Simulation summary

DFT (PBE) predicts that La2CrFeO6 (space group P4/mmm) (remark: not the ground state) has a near-Fermi-level density of states (DOS, window half-width ≈ 0.2 eV) of 0.458 states/eV per atom, a spin polarization around the Fermi energy of 10.56 % and a maximum local spin moment of 2.800 μ_B.
SCAN predicts that LiAuCuAl (space group F-43m) has a near-Fermi-level density of states (DOS, window half-width ≈ 0.2 eV) of 0.248 states/eV per atom and a Fermi velocity averaged over the Fermi surface of 12.34 10⁵ m/s.
DFT (PBE) predicts that GaTaCGe (space group R3m) (on the lattice of GaVCGe) has a near-Fermi-level density of states (DOS, window half-width ≈ 0.2 eV) of 0.384 states/eV per atom and a Fermi velocity averaged over the Fermi surface of 7.049 10⁵ m/s.
r2SCAN+rVV10 gives Ge2SiC (space group R3m) a near-Fermi-level density of states (DOS, window half-width ≈ 0.2 eV) of 0.299 states/eV per atom and a Fermi velocity averaged over the Fermi surface of 7.556 10⁵ m/s.
DFT-LDA predicts that TiMoN2 (space group P-6m2) (+1.6% biaxial strain in the (0001) plane, other dimensions held) has a near-Fermi-level density of states (DOS, window half-width ≈ 0.2 eV) of 0.383 states/eV per atom, a Fermi velocity averaged over the Fermi surface of 2.052 10⁵ m/s, an E_strain of 12.81 meV atom⁻¹ and an average in-plane normal stress (+ tensile, − compressive) of 12.86 GPa.
DFT-LDA gives ZrTa3Si4 (space group Pm) a near-Fermi-level density of states (DOS, window half-width ≈ 0.2 eV) of 0.508 states/eV per atom.
DFT-LDA gives NbWS2Se2 (space group P3m1) (-2.4% biaxial strain in the (0001) plane, other dimensions held) a near-Fermi-level density of states (DOS, window half-width ≈ 0.2 eV) of 0.463 states/eV per atom, an E_strain of 18.91 meV atom⁻¹ and an average in-plane normal stress (+ tensile, − compressive) of -6.669 GPa.
DFT-LDA gives fcc copper (+1.6% uniaxial strain along [110]) a near-Fermi-level density of states (DOS, window half-width ≈ 0.2 eV) of 0.299 states/eV per atom and a Fermi velocity averaged over the Fermi surface of 10.86 10⁵ m/s.
rev-vdW-DF2 predicts that ScBN2 (space group P-6m2) has a near-Fermi-level density of states (DOS, window half-width ≈ 0.2 eV) of 0.428 states/eV per atom and a Fermi velocity averaged over the Fermi surface of 1.840 10⁵ m/s.
DFT (PBEsol) predicts that WVS3Te (space group P3m1) has a near-Fermi-level density of states (DOS, window half-width ≈ 0.2 eV) of 0.462 states/eV per atom, a spin polarization around the Fermi energy of -37.29 % and a maximum local spin moment of 0.465 μ_B.
DFT (PBEsol) gives MnCoPdNi (space group Pmm2) (+3% biaxial strain in the (001) plane) a near-Fermi-level density of states (DOS, window half-width ≈ 0.2 eV) of 0.847 states/eV per atom, a Fermi velocity averaged over the Fermi surface of 2.820 10⁵ m/s, a spin polarization around the Fermi energy of -49.68 %, a maximum local spin moment of 3.428 μ_B and an average in-plane normal stress (+ tensile, − compressive) of 9.873 GPa.
DFT (PBE) gives β-LiAl (space group Fd-3m) a near-Fermi-level density of states (DOS, window half-width ≈ 0.2 eV) of 0.177 states/eV per atom and a Fermi velocity averaged over the Fermi surface of 5.507 10⁵ m/s.